DFT results

When CaPd2Al [P63/mmc] is calculated with r²SCAN, the unscreened plasma energy of free electrons is 6.25 eV, the least unscreened plasma energy over polarisations is 5.20 eV, the lowest plasmon is 10.66 eV, the plasmonic quality −ε1/ε2 at 633 nm is 1.4, the sunlight absorbed by an opaque piece is 29 % and the daylight through a 10 nm film is 54 %.
When K3TlLa2O6 [C2/m] is calculated with r2SCAN shifted to the HSE06 gap, the refractive index at long wavelengths is 1.94, the electronic permittivity is 3.78, the refractive index at 589 nm is 2.01, the birefringence at long wavelengths is 0.120, the birefringence at 589 nm is 0.140 and the Abbe number is 18.
When Cs5BiO [Immm] is calculated with r2SCAN+rVV10, the formation energy is -0.8 eV/atom.
We ran r²SCAN on MgHf2Pt3 [Imma] and found that its states at the Fermi level per eV per atom of its element (Hf 5d) is 0.71 and its states at the Fermi level per eV per atom of its element (Pt 5d) is 0.27.
When Y2NiPdO6 [P21/c] is calculated with r2SCAN+U, the shear modulus is 76.5 GPa, the Young's modulus is 202 GPa, the Poisson ratio is 0.32, the density is 6.44 g/cm³, the hydrostatic bulk modulus is 185 GPa and the universal anisotropy index is 0.23.
When Cr2Rh3Ir4 [C2/m] is calculated with r²SCAN, the bulk modulus is 280 GPa.
We ran r²SCAN on beta-Cu2P2O7 and found that its elastic constant (C11) is 115 GPa, its elastic constant (C12) is 44.1 GPa, its elastic constant (C13) is 74.2 GPa, its elastic constant (C22) is 284 GPa, its elastic constant (C23) is 133 GPa and its elastic constant (C33) is 222 GPa.
We ran r²SCAN on Ra3SrCa2W2O12 [R3] and found that its field gradient Vzz (Sr) is 2.05 ×10²¹ V/m², its field gradient's asymmetry (Sr) is 0.00, its quadrupole coupling size (Sr) is 15.1 MHz and its highest NQR line (Sr) is 2.52 MHz.